DFT results

We ran LDA (VWN) on CuPt-ordered In2AsSb in R3m (under 6 GPa pressure) and found that its average DOS within approximately ±0.2 eV of the Fermi level is 0.033 states/eV per atom.
We ran PBEsol on tetragonal CoNi2Sn in P4/mmm and found that its average DOS within approximately ±0.2 eV of the Fermi level is 1.018 states/eV per atom, its average vF is 1.715 10⁵ m/s, its near-EF spin polarization is -66.92 % and its highest spin moment of any atom is 0.772 μB.